{"compound": "MgV2O4", "space_group": "Cmcm", "system": "no spin", "method": "BEEF-vdW", "calculated E_gap [eV]": 0.00}